Computed values

Formula, Symmetry, Theory, Remark, Energy relative to the P3121 structure [meV/atom]
Se, R-3, PBEsol+D3(BJ), -, 43.24
Te, #148, rSCAN, doubtful: it includes the strain energy of another functional's geometry, 24.63
rutile-type SiO2, -, WC, doubtful: it includes the strain energy of another functional's geometry, 78.16